compound	space group	theory	remark	result
AlBN2	Cm	r2SCAN+rVV10	-	min. N–1NN distance 1.496 angstrom; longest center-to-vertex distance in the N coordination polyhedron 1.509 angstrom
monoclinic AlB<sub>3</sub>N<sub>4</sub>	Pm	r2SCAN+rVV10	-	min. N–1NN distance 1.468 angstrom; longest center-to-vertex distance in the N coordination polyhedron 1.628 angstrom
YScAl2N4	P2/m	r²SCAN	-	min. N–1NN distance 2.090 angstrom; longest center-to-vertex distance in the N coordination polyhedron 2.310 angstrom
tetragonal copper nitroprusside (CuFeC<sub>5</sub>N<sub>6</sub>O)	-	HSE06	doubtful: two programs disagree under PBEsol	min. N–1NN distance 1.112 angstrom